First-principles data

When gaseous SbCl (name: antimony monochloride) is calculated with CCSD(T)//ωB97X-D3(BJ) (remark: not checked against measurements), the vertical ionization potential is 8.42 eV, the adiabatic ionisation potential (AIP) is 8.38 eV, the vertical electron affinity is 1.36 eV, the adiabatic electron affinity EA_ad is 1.51 eV and the VDE of the anion is 1.57 eV.